LAK on r2SCAN geometries run on amorphous InGaZnO₄ with a low mass density of 5.53 g cm⁻³, O atom (bonded to 2 In and 1 Zn; 3.34 Å from the defect) at interstitial H (charge -1; as H on metal; nearest metals Zn at 1.7 Å, In at 1.9 Å, Zn at 2.9 Å, In at 2.9 Å and In at 3.4 Å) (remark: such values missed their lab check; a learned potential made the glass; usually not the lowest form at this charge) finished: ¹⁷O quadrupole coupling C_Q (eQV_zz/h) = 2.01 MHz
r²SCAN run on indium gallium oxide (amorphous, 1 In per 5 Ga), O atom (bonded to 2 Ga; to 3 Ga without the defect; 3.54 Å from the defect) at interstitial H (charge +1; as a hydroxyl; nearest metals Ga at 2.3 Å, Ga at 2.4 Å, Ga at 2.5 Å, In at 3.1 Å and In at 3.2 Å) (remark: such values missed their lab check; a learned potential made the glass) finished: ¹⁷O quadrupole coupling C_Q (eQV_zz/h) = -5.10 MHz, ηQ = 0.57
HSE06 on r2SCAN geometries run on non-crystalline In–Ga–Zn oxide with [In]:[Ga]:[Zn] = 1:3:6, O atom (bonded to 3 Zn; 2.81 Å from the defect) at an O vacancy holding two H (charge 0; as two H on metals; the missing O was bonded to 1 In, 1 Ga and 1 Zn; nearest metals Ga at 2.2 Å, Zn at 2.2 Å, In at 2.3 Å, Zn at 3.3 Å and Zn at 3.5 Å) (remark: such values missed their lab check; a learned potential made the glass) finished: ¹⁷O quadrupole coupling C_Q (eQV_zz/h) = 4.79 MHz
HSE06 on r2SCAN geometries run on non-crystalline In–Ga–Zn oxide with [In]:[Ga]:[Zn] = 2:1:1, O atom (bonded to 1 In, 1 Ga and 1 Zn; 2.51 Å from the defect) at interstitial H (charge -1; as a hydroxyl; nearest metals Zn at 2.3 Å, In at 2.6 Å, In at 2.7 Å, In at 3.0 Å and In at 3.0 Å) (remark: such values missed their lab check; a learned potential made the glass; it may ionize in a larger cell; metals trap two of the electrons, and in HSE06 such forms are almost never as stable as charge +1) finished: ¹⁷O quadrupole coupling C_Q (eQV_zz/h) = 4.85 MHz
LAK on r2SCAN geometries run on non-crystalline In–Ga–Zn oxide with [In]:[Ga]:[Zn] = 5:1:6, O atom (bonded to 1 In, 1 Ga and 2 Zn at 1.91 to 2.22 Å), quenched sample no. 1, free of defects (remark: such values missed their lab check; a learned potential made the glass) finished: ¹⁷O quadrupole coupling C_Q (eQV_zz/h) = 1.85 MHz
r²SCAN run on amorphous In-Ga-Zn oxide (In:Ga:Zn = 1:2:1), O atom (bonded to 1 In, 1 Ga and 1 Zn at 1.79 to 2.11 Å), defect-free, quenched sample 1 (remark: such values missed their lab check; a learned potential made the glass) finished: ¹⁷O quadrupole coupling C_Q (eQV_zz/h) = 6.06 MHz, ηQ = 0.18
r²SCAN run on non-crystalline In–Ga–Zn oxide with [In]:[Ga]:[Zn] = 1:1:2, O atom (bonded to 2 In and 1 Zn; to 2 In, 1 Ga and 1 Zn without the defect; 3.82 Å from the defect) at interstitial H (charge -1; as H on metal; nearest metals Zn at 1.5 Å, In at 2.0 Å, In at 3.3 Å, Zn at 3.6 Å and In at 3.7 Å) (remark: such values missed their lab check; a learned potential made the glass; usually not the lowest form at this charge; includes a lasting rearrangement of the glass) finished: ¹⁷O quadrupole coupling C_Q (eQV_zz/h) = 3.69 MHz, ηQ = 0.57
LAK on r2SCAN geometries run on non-crystalline In–Ga–Zn oxide with [In]:[Ga]:[Zn] = 3:1:1, O atom (bonded to 1 In, 1 Ga and 1 Zn; 3.99 Å from the defect) at interstitial H (charge -1; as a hydroxyl; nearest metals Zn at 2.3 Å, Zn at 2.4 Å, Ga at 2.5 Å, Ga at 2.6 Å and In at 2.6 Å) (remark: such values missed their lab check; a learned potential made the glass; it may ionize in a larger cell; metals trap two of the electrons, and in HSE06 such forms are almost never as stable as charge +1) finished: ¹⁷O quadrupole coupling C_Q (eQV_zz/h) = 4.78 MHz
HSE06 on r2SCAN geometries run on indium gallium oxide (amorphous, 1 In per 1 Ga), O atom (bonded to 2 In and 1 Ga; 3.32 Å from the defect) at an O vacancy (charge +2; the missing O was bonded to 4 In; nearest metals In at 2.1 Å, In at 2.2 Å, In at 2.5 Å, In at 2.7 Å and Ga at 3.7 Å) (remark: such values missed their lab check; a learned potential made the glass) finished: ¹⁷O quadrupole coupling C_Q (eQV_zz/h) = 4.82 MHz
LAK on r2SCAN geometries run on non-crystalline In–Ga–Zn oxide with [In]:[Ga]:[Zn] = 1:1:4, O atom (bonded to 2 In and 2 Zn; to 1 In, 1 Ga and 2 Zn without the defect; 2.52 Å from the defect) at interstitial H (charge -1; as H on metal; nearest metals Ga at 1.5 Å, In at 2.3 Å, Zn at 2.5 Å, Zn at 2.5 Å and Zn at 3.1 Å) (remark: such values missed their lab check; a learned potential made the glass; usually not the lowest form at this charge; includes a lasting rearrangement of the glass) finished: ¹⁷O quadrupole coupling C_Q (eQV_zz/h) = 1.68 MHz
HSE06 on r2SCAN geometries run on non-crystalline In–Ga–Zn oxide with [In]:[Ga]:[Zn] = 3:1:2, O atom (bonded to 2 In and 1 Ga; 3.30 Å from the defect) at interstitial H (charge -1; as H on metal; nearest metals In at 1.7 Å, Ga at 1.9 Å, Zn at 2.9 Å, Ga at 3.0 Å and Ga at 3.2 Å) (remark: such values missed their lab check; a learned potential made the glass; usually not the lowest form at this charge) finished: ¹⁷O quadrupole coupling C_Q (eQV_zz/h) = 5.93 MHz
HSE06 on r2SCAN geometries run on non-crystalline In–Ga–Zn oxide with [In]:[Ga]:[Zn] = 10:1:1, O atom (bonded to 3 In and 1 Zn; 3.89 Å from the defect) at interstitial H (charge +1; as a hydroxyl; nearest metals Zn at 2.2 Å, In at 2.5 Å, In at 2.6 Å, In at 2.7 Å and In at 2.9 Å) (remark: such values missed their lab check; a learned potential made the glass) finished: ¹⁷O quadrupole coupling C_Q (eQV_zz/h) = 3.09 MHz